Computed values

Task: estimate the RPBE on rescaled r2SCAN geometries result for a suspended (10-11)-oriented film, 1.9 nm in thickness, of hexagonal rhenium [P63/mmc] (18 atomic layers, Re termination top and bottom, bulk-truncated d12 = 0.35 Å) (remark: this method missed its lab check on elements' work functions).
Answer: work function 4.79 eV

Task: estimate the RPBE on rescaled r2SCAN geometries result for a free-standing 0.65 nm thick (0001) film of Os [P63/mmc] (3 atomic layers, with 7.7 F atoms/nm² adsorbed in an ordered layer on the top face) (remark: this method missed its lab check on elements' work functions).
Answer: work function Φ averaged over both faces 6.01 eV

Q: What does r2SCAN+rVV10 give for the reconstructed C54 TiSi2(001) slab with 0.6 Br per nm² adsorbed (1.57 nm² supercell) (remark: a rebuilt layer, which a real surface needn't reach)?
A: The work function is 4.59 eV and the change in surface work function compared with the surface before modification is 0.09 eV.

Q: What does rev-vdW-DF2 give for CH3 adsorbed on the θ-phase CuAl2 (101) surface, Al/Cu-terminated (supercell area of 1.41 nm²)?
A: The electron work function at a surface coverage of 5.7 nm⁻² is 4.35 eV, the mean Bader charge per adsorbate at 5.7 per nm² is -0.68 e, the electron work function at a surface coverage of 7.1 nm⁻² is 4.43 eV and the mean Bader charge per adsorbate at 7.1 per nm² is -0.67 e.

Task: estimate the RPBE on rescaled r2SCAN geometries result for a free-standing 1.34 nm diameter [100] nanowire of Os2Al3 [I4/mmm] (32 atoms per repeat, as Al19Os13) (remark: this method missed its lab check on elements' work functions).
Answer: work function 4.23 eV

Q: What does rev-vdW-DF2 give for an adlayer of tmeda on Al-terminated NiAl(100) (1.0 nm² cell, tmeda: tetramethylethylenediamine)?
A: The electron work function at a surface coverage of 1.0 nm⁻² is 2.47 eV, the mean Bader charge per adsorbate at 1.0 per nm² is -0.39 e, the electron work function at a surface coverage of 2.0 nm⁻² is 1.99 eV, the mean Bader charge per adsorbate at 2.0 per nm² is -0.32 e, the electron work function at a surface coverage of 3.0 nm⁻² is 1.77 eV and the mean Bader charge per adsorbate at 3.0 per nm² is -0.23 e.

Q: What does RPBE on rescaled r2SCAN geometries give for a free-standing [001] NW (diameter 0.77 nm) of tetragonal intermetallic Al3Hf [I4/mmm] (Al3Ti-type (D022), 24 atoms per axial period, composition Al18Hf6) (remark: this method missed its lab check on elements' work functions; partly reconstructed from the ideal cut)?
A: The work function is 3.67 eV.

Q: What does rev-vdW-DF2 give for layer of Cl adatoms on the (100) surface of Rh (supercell area of 1.16 nm²)?
A: The electron work function at a surface coverage of 6.9 nm⁻² is 5.82 eV, the mean Bader charge per adsorbate at 6.9 per nm² is -0.36 e, the electron work function at a surface coverage of 7.7 nm⁻² is 5.75 eV, the mean Bader charge per adsorbate at 7.7 per nm² is -0.36 e, the electron work function at a surface coverage of 8.6 nm⁻² is 5.67 eV and the mean Bader charge per adsorbate at 8.6 per nm² is -0.35 e.

Task: estimate the PBEsol on rescaled r2SCAN geometries result for a free-standing [0001] NW (diameter 1.02 nm) of trigonal ditantalum nitride [P-3m1] (30 atoms per unit cell, composition Ta20N10) (remark: this method missed its lab check on elements' work functions).
Answer: work function 3.93 eV

Q: What does PBEsol on rescaled r2SCAN geometries give for a free-standing 0.62 nm diameter [110] nanowire of Al2Sc [Fd-3m] (9 atoms per repeat, as Al6Sc3) (remark: this method missed its lab check on elements' work functions)?
A: The work function is 3.59 eV.

Q: What does RPBE on rescaled r2SCAN geometries give for a suspended (112)-oriented film, 1.13 nm in thickness, of tetragonal niobium arsenide [I41md] (10 atomic planes, different top and bottom terminations (top: Nb), ordered array of 3.2 H adatoms per nm² on the upper surface) (remark: this method missed its lab check on elements' work functions)?
A: The work function Φ averaged over both faces is 4.08 eV.

Task: estimate the RPBE on rescaled r2SCAN geometries result for a suspended (110)-oriented film, 0.64 nm in thickness, of cubic purple plague [Fm-3m] (thickness of 3 atomic planes) (remark: this method missed its lab check on elements' work functions).
Answer: work function 4.43 eV

Q: What does rev-vdW-DF2 give for an adlayer of CH3CH(CH2)CH3 on Al-terminated D023-ZrAl3(110) (1.47 nm² cell)?
A: The electron work function at a surface coverage of 4.8 nm⁻² is 4.20 eV, the mean Bader charge per adsorbate at 4.8 per nm² is -0.72 e, the electron work function at a surface coverage of 5.4 nm⁻² is 4.24 eV and the mean Bader charge per adsorbate at 5.4 per nm² is -0.70 e.

Q: What does rev-vdW-DF2//r2SCAN+rVV10 give for S-covered Mo(211) at a coverage of 4.1 S atoms/nm², starting from the clean surface (0.97 nm² supercell) (remark: r2SCAN+rVV10 missed its lab check on level shifts; r2SCAN+rVV10's magnetism here may be an artefact)?
A: The work function is 4.46 eV and the change in surface work function compared with the surface before modification is 0.11 eV.

Task: estimate the rev-vdW-DF2 result for an adlayer of dmbd on Al/Ru-terminated RuAl(110) (1.01 nm² cell, dmbd: 2,3-dimethylbutadiene).
Answer: electron work function at a surface coverage of 1.0 nm⁻² 4.28 eV, mean Bader charge per adsorbate at 1.0 per nm² -0.46 e, electron work function at a surface coverage of 2.0 nm⁻² 3.59 eV, mean Bader charge per adsorbate at 2.0 per nm² -0.66 e, electron work function at a surface coverage of 3.0 nm⁻² 3.26 eV and mean Bader charge per adsorbate at 3.0 per nm² -0.85 e

Q: What does rev-vdW-DF2 give for adsorbed layer of O atoms on Al-terminated Ni2Al3(10-11) (supercell area of 1.21 nm²)?
A: The electron work function at a surface coverage of 0.8 nm⁻² is 3.90 eV, the mean Bader charge per adsorbate at 0.8 per nm² is -1.78 e, the electron work function at a surface coverage of 2.5 nm⁻² is 3.95 eV, the mean Bader charge per adsorbate at 2.5 per nm² is -1.78 e, the electron work function at a surface coverage of 4.1 nm⁻² is 3.82 eV and the mean Bader charge per adsorbate at 4.1 per nm² is -1.78 e.